First-principles data

Crystal; Space group; System; Method; Ionization energy [eV]
(101̄0)-oriented Sr₂CaO₃ surface; P3̄m1; 12.3 Å film; r2SCAN meta-GGA; 3.10